First-principles data

| Formula | Space group | Functional | Result |
|---|---|---|---|
| CdAlBiTe | R3m | Boltzmann equation in r2SCAN | proportion of κ_L due to wave-like phonon tunnelling at room temperature (Boltzmann equation, r2SCAN) 1.00 %; ratio of κ_L in the most conductive direction to that in the least conductive at room temperature (Boltzmann transport, r²SCAN) 1.15; lattice thermal conductivity along the least conductive direction at room temperature (BTE, r2SCAN) 6.15 W/(m K); average phonon broadening relative to mode frequency at room temperature from the BTE with the r2SCAN functional 1.10 %; average lattice thermal conductivity at room temperature (r2SCAN) 6.8 W/(m K) |
| La4Bi2O9 | P1 | Boltzmann equation in r2SCAN | proportion of κ_L due to wave-like phonon tunnelling at room temperature (Boltzmann equation, r2SCAN) 30.13 %; ratio of κ_L in the most conductive direction to that in the least conductive at room temperature (Boltzmann transport, r²SCAN) 1.49; lattice thermal conductivity along the least conductive direction at room temperature (BTE, r2SCAN) 1.07 W/(m K); average phonon broadening relative to mode frequency at room temperature from the BTE with the r2SCAN functional 5.53 %; Tr(κ_L)/3 at room temperature from DFT (r2SCAN) and the Boltzmann transport equation 1.29 W/(m K) |